r2SCAN+rVV10 run on Pd2RhTh [Cmcm, No. 63] finished: computed VBM–CBM gap = 0.00 eV
r2SCAN, for the best-conducting or the mean polarisation run on MgCuSn [F-43m] finished: ħω_p of the lowest plasmon (most conductive polarisation or polarisation average) = 2.04 eV
r2SCAN+rVV10 run on HfBiSb [P4/nmm] finished: cell volume per atom = 25.0 A^3/atom
G₀W₀@r2SCAN run on 8H-SiC [P63mc] finished: G0W0 Fermi surface complexity factor for holes = 1.8, single-shot GW effective mass of holes in the lightest direction = 1.14 m_e, G₀W₀ quasiparticle hole mass in the direction of largest mass = 1.40 m_e, assured Fermi surface complexity factor for holes from G0W0 = 1.8, assured hole density-of-states effective mass (G0W0) = 1.79 m_e
DFT (r2SCAN) run on B4Mn3W [Amm2, No. 38] finished: G = 189 GPa, modulus of elasticity = 444 GPa
DFT (r2SCAN) run on Ni3PdSi4 [Pm, No. 6] finished: G = 81 GPa, modulus of elasticity = 210 GPa
DFT (r2SCAN) run on K14Cu30Au15 [P4/mmm], wavelength: 633, thickness: 10 finished: a* = 1, b* = -6, CIELAB chroma = 6, solar absorptance αs (flat surface) = 50 %, visible light transmittance of a film 10 nm thick = 50 %, photon-energy span of the hyperbolic band = 0.10 eV
r2SCAN+rVV10 run on AgInTe2 [I-42d, No. 122], temperature: 300 finished: c-axis phonon thermal conductivity κph at T = 300 K (Boltzmann transport equation, r²SCAN meta-GGA) = 1.65 W/m·K; vs measured: thermal conductivity 0.015 W/(cm K) (chalcopyrite)
DFT (r2SCAN) run on BiTe3Y (011) surface [Fddd, No. 70] finished: surface energy = 0.29 J m⁻²
DFT (r2SCAN) run on Ba16Ga8Nb7O48Ta [I4mm, No. 107] finished: formation energy from the elements = -2.94 eV atom⁻¹
DFT (r2SCAN) run on NdO6Ta2 [Pmma, No. 51] (remark: 4f moments left out; the magnetic order is undecided) finished: magnetic moment per atom = 0.05 Bohr magnetons per atom
DFT (r2SCAN) run on B2CaHfO6 (10-17) surface [R-3, No. 148] finished: surface energy = 0.93 J m⁻²